DFT results

According to DFT-r2SCAN, HfFeZn11 (space group C2/m) has a plasma frequency ωp of 2.97 eV, an rms Fermi velocity ⟨v_F²⟩^(1/2) of 4.12 ×10⁵ m/s, a ρλ of 25.1 ×10⁻¹⁶ Ω m², a minimum unscreened plasma frequency of 2.43 eV, a maximum plasma frequency of 3.75 eV and a ρλ product along the best axis of 17.1 ×10⁻¹⁶ Ω m².
At the DFT-r2SCAN level, HfRu3Al2 (space group P4/mmm) shows a plasma frequency ωp of 5.67 eV, an rms Fermi velocity ⟨v_F²⟩^(1/2) of 5.28 ×10⁵ m/s, a ρλ of 9.53 ×10⁻¹⁶ Ω m², a minimum unscreened plasma frequency of 5.26 eV, a maximum plasma frequency of 5.86 eV and a ρλ product along the best axis of 9.27 ×10⁻¹⁶ Ω m².